compound & case & theory & remark & formation energy (charge +1) [eV] \\
\hline
H_i near the a-ZrO$_{2}$/a-SiO$_{2}$ interface & site in a-ZrO$_{2}$ at 4.6 Å from interface no. 1, bound to 1 O in the +1 state and to 3 Zr in the -1 state, Fermi energy at the a-ZrO$_{2}$ valence band edge, vs. H$_{2}$ molecules & HISS & one site in one model; not checked against measurements & -4.30 \\